Compound; Symmetry; System; Theory; Result
tetragonal MgCaSi2N4; I-4; -; r²SCAN+D4; static dielectric constant 11
rhombohedral Ru2CrSi; R-3m; -; PBEsol; "highest zone-centre vibration of the computed cell 334.1 cm⁻¹; largest spin moment on one atom 2.076 μB"
rhombohedral ordered Mg0.2Hg0.8S0.8Se0.2; R3m; -1.6% isotropic strain within the (0001) plane; HSE06; "calculated smallest direct gap 0.779 eV; energy relative to the unstrained cell 4.148 meV/atom; mean in-plane stress, positive in tension -1.599 GPa"
CuAl2-type FeGe2; -; uniaxially strained by -2.4% along [001], zero transverse strain; PET-OMat-S (machine-learned potential); lowest optical phonon at the zone centre (negative if imaginary) 140.9 cm⁻¹